Calculated properties

We ran DFT (r2SCAN) on B2 CoSi and found that its density of states within about 0.4 eV of the Fermi energy is 0.494 states/eV per atom, its electron spin polarization in an energy window around EF is -63.60 % and its largest single-site spin moment (m_max) is 0.966 Bohr magnetons.
When the (110) CsRbTe3 surface (Cmc21) (20.5 Å slab) is calculated with DFT (r2SCAN), the ionization energy is 4.05 eV.
When a (110) thin film of CrMnIrSi (thickness of about 8 Å, with substitution of the outermost Cr by Ti) is calculated with SOGGA (remark: doubtful), the density of states within about 0.2 eV of the Fermi energy is 0.807 states/eV per atom, the electron spin polarization in an energy window around EF is 6.87 % and the largest single-site spin moment (m_max) is 2.898 Bohr magnetons.
When the (110) YSc8 surface (I4/mmm) (20.7 Å slab) is calculated with hybrid DFT (HSE06) (remark: doubtful: it includes the strain energy of another functional's geometry), the surface energy is 1.20 J/m^2.
When a neutral Pd vacancy (next to 2 Cu, 7 Pd and 3 Sn) in Pd4CuSn (C2/m) (36-atom cell) is calculated with DFT (r2SCAN), the average outward breathing displacement of the defect's nearest neighbours is -0.050 Å and the max. displacement of host atoms is 0.119 Å.
We ran vdW-DF2 on hexagonal CdSe (remark: doubtful: it includes the strain energy of another functional's geometry) and found that its formation energy per atom is -0.63 eV/atom. In experiments on it, the formation enthalpy is -136 kJ/mol (hexagonal).
When the (100) LaRhAgGa2 surface (P4/nmm) (4.3 Å slab) is calculated with DFT (r2SCAN), the surface energy is 1.10 J/m^2.
We ran r²SCAN+rVV10 on the (001) Ti3Ga2N surface (P4132) (10.2 Å slab) (remark: doubtful: it includes the strain energy of another functional's geometry) and found that its surface energy is 2.43 J/m^2.
We ran vdW-DF-cx on Ag3AuAl4S2Te6 (P1) and found that its effective mass of electrons is 0.13 m_e.
When Mg2CdZn3S6 (P31m) is calculated with DFT (PBEsol), the volume per atom is 21.2 Å³ per atom.
When InGa2As2Sb (Imm2) is calculated with DFT (PBEsol) (remark: without LO-TO splitting), the maximum zone-center phonon frequency (no LO-TO splitting) is 260 cm-1.
When the (10-10) ZrNiAl surface (P-62m) (5.9 Å slab) is calculated with DFT (PBEsol), the surface energy is 2.33 J/m^2.
We ran r²SCAN+rVV10 on Cr substituting for Nb (4-fold site) in Nb5Si3 (Fmmm) (1 in 20) and found that its energy of substitution is 0.84 eV.
We ran hybrid DFT (HSE06) on the (100) Nb6WPt surface (I4/mmm) (4.6 Å slab) and found that its vacuum work function is 4.33 eV.
When a two-dimensional (2D) nanosheet of YPSe4 (P-1) (number of layers: 2) is calculated with HISS, the theoretical bandgap is 2.50 eV.
We ran rev-vdW-DF2 on an aluminum atom occupying a silicon lattice site (9-fold site) in Y3Pt2Si3 (Cmcm) (1 out of 18) (remark: doubtful: it includes the strain energy of another functional's geometry) and found that its energy of substitution is 0.82 eV.